Computed values

Compound  Case  Theory  Remark  Isotropic ²⁹Si hyperfine coupling a [MHz]  Axial ²⁹Si hyperfine coupling b (A∥ = a + 2b) [MHz]
silicon-I  Ga–vacancy pair (Ga_Si–v_Si), charge 0, spin 1/2, about Cs symmetry, nucleus: Si with 4 Si at 2.36 Å, 3.83 Å from the atom with the most spin  DD-PBE0 on HSE06 geometries  the isotropic part lacks core polarization  -23.2  -4.17
4H-silicon carbide  B-vacancy pair (B_Si–v_C), 4H polytype, charge 0, spin 1/2, on the hexagonal site of C and the quasi-cubic site of Si, about Cs symmetry, nucleus: Si with 3 C at 1.88 to 1.93 Å, 3.11 Å from the atom with the most spin, mean of 2 alike  PBEsol on HSE06 geometries  the isotropic part lacks core polarization  -52.4  -7.92